Calculated properties

According to r2SCAN, N replacing O neighboring B replacing Mg in cubic MgO (Fm-3m) (charge -2, atom: Mg with 5 O at 2.06 to 2.15 Å, 1 N at 2.17 Å and 1 B at 2.51 Å, 2.2 Å from the defect) has a QTAIM atomic charge of Mg in the ground state of 1.66 e and a change in Mg Bader charge relative to the perfect crystal of -0.01 e. At the r2SCAN level, Mg on Zr's site next to N on O's site in monoclinic ZrO2 (P21/c) (charge +3, on the O site with 3 Zr at 2.05 to 2.16 Å, atom: Mg with 6 O at 1.96 to 2.24 Å, part of the defect) shows a QTAIM atomic charge of Mg in the ground state of 1.68 e.